Compound & Space group & Functional & Remark & Result & measured \\
\hline
ScRu2Al2 & I4/mmm & DFT-PBEsol & - & magnetic moment per atom 0.00 μ_B/atom & - \\
CdCrO4 & I41/amd & DFT-r2SCAN & - & volumetric mass density 4.88 g/cm^3; ΔE vs. competing phases 40 meV/atom; cohesive energy 4.33 eV per atom & CdCrO4 (Cmcm): density = 4.42 g/cm³ \\
CaHgO2 & R-3m & G0W0 with spin-orbit coupling & - & calculated band gap 4.26 eV & - \\
AuI & P42/ncm & r²SCAN+rVV10 & - & electron effective mass 0.48 m_0 & - \\
CsLaO2 & R-3m & DFT-r2SCAN & without LO-TO splitting & highest optical phonon frequency at Γ 415 cm^-1 & - \\
Li2CaSnSe4 & I-42m & DFT-r2SCAN & - & largest squared coupling factor of the longitudinal thickness mode 7.9 %; highest longitudinal piezoelectric charge constant 36.8 pC/N; largest e33 over all crystal orientations 0.74 C/m²; piezoelectric voltage coefficient g33 along the direction of its maximum 214.0 mV m/N; dh 0.0 pC/N; maximum shear-mode piezoelectric charge coefficient 150.7 pC/N & - \\
lutetium oxyiodide (LuOI) & P4/nmm & r²SCAN+D4 & - & volumetric mass density 7.67 g/cm^3; ΔE vs. competing phases -80 meV/atom & - \\
NaLi2H3 & P-3m1 & DFT-HSE06 & - & calculated band gap 4.87 eV & - \\